Simulation summary

## cubic antiperovskite Sr3AsN
r2SCAN, under hydrostatic pressure results
bulk modulus from hydrostatic compression: 52 GPa

## monoclinic NaCr2S4 (P2/m, No. 10)
r2SCAN, under hydrostatic pressure results
bulk modulus from hydrostatic compression: 41 GPa